At the r2SCAN ΔSCF on r2SCAN+rVV10 geometries level, a surface Si atom (bonded to 3 Si, and to C of the adsorbate; 0.3 Å below the adsorbate-free surface's top heavy atom; one of 2 alike) beside reacted Pt(MeCp)Me3 (split into C8H13Pt (on Si) and CH3 (on Si)) on Si(100)-p(2×2) (clean, buckled dimers) (coverage 0.85 per nm²) (remark: its lab check passed, but had no case like this; other products may be lower) shows a core-level Si 2p3/2 binding energy (from the vacuum level of the adsorbate-free surface, calibrated to one measured line) of 104.47 eV, a core-level Si 2p3/2 binding-energy shift (relative to the substrate's own line) of 0.23 eV, an initial-state part of the Si 2p3/2 shift (relative to the substrate's own line) of 0.06 eV and a final-state (screening) part of the Si 2p3/2 shift (relative to the substrate's own line) of 0.17 eV.
At the r2SCAN ΔSCF on r2SCAN+rVV10 geometries level, a surface Si atom (bonded to 3 O, and to O of the adsorbate; 1.3 Å below the adsorbate-free surface's top heavy atom) beside reacted SiPh(OMe)3 (split into C8H11O2Si (on O) and CH3O (on Si)) on dried amorphous SiO2, with strained, exposed Si and 1.4 free OH per nm² (coverage 0.69 per nm²) (remark: its lab check passed, but had no case like this; one small patch, and a learned potential made the glass; the surface is metastable, as it has a lower form; other products may be lower) shows a core-level Si 2p3/2 binding energy (from the vacuum level of the adsorbate-free surface, calibrated to one measured line) of 108.42 eV, a core-level Si 2p3/2 binding-energy shift (relative to the substrate's own line) of -0.39 eV, an initial-state part of the Si 2p3/2 shift (relative to the substrate's own line) of -0.47 eV and a final-state (screening) part of the Si 2p3/2 shift (relative to the substrate's own line) of 0.08 eV.